With HISS, we obtain for Mg₂InRu₃Ir₃Sn₃ (space group Imm2, orthorhombic) an electronic density of states near the Fermi level (within about 0.4 eV) of 0.150 states/eV per atom and a ΔE_mix vs. F-43m MgRuIrSn and F-43m InRuIrSn of -45.12 meV per atom.